Calculated properties

Within hybrid DFT (HSE06), rhombohedral Bi2Sb2Te3(11-20) in R-3m (10.9-Å-thick slab) is found to have a theoretical band gap of 0.00 eV.
Within TPSS, monoclinic AlRbS2 in C2/c is found to have a volume per atom of 30.2 A^3/atom.
Within M06-SX, Ge_In (next to 3 As and 1 Sb) in trigonal Al6In2AsSb7 in P3m1 (1 of 6 replaced) (remark: doubtful) is found to have a total spin magnetic moment of the cell of 0.500 μB and a maximum site-projected spin moment of 0.048 μB.
hexagonal Ca5As3 in P63/mcm was studied in vdW-DF-cx, where its DOS within ~0.4 eV of EF equals 0.240 states/eV per atom.
orthorhombic AlPt4Sc2Si(010) in Amm2 (7.1-Å-thick slab) was studied in DFT-PBEsol, where its surface energy equals 1.96 J m⁻².
Within hybrid DFT (HSE06), WInO4 in Cmmm is found to have a DOS within ~0.2 eV of EF of 0.104 states/eV per atom.
Within hybrid DFT (HSE06), I_Te in rhombohedral Ti2Te3 in R-3 (1 of 18 replaced) is found to have a DOS within ~0.4 eV of EF of 0.446 states/eV per atom.
Within rev-vdW-DF2, rhombohedral AuSr2N(11-20) in R-3m (5.7-Å-thick slab) is found to have a surface energy of 0.88 J m⁻².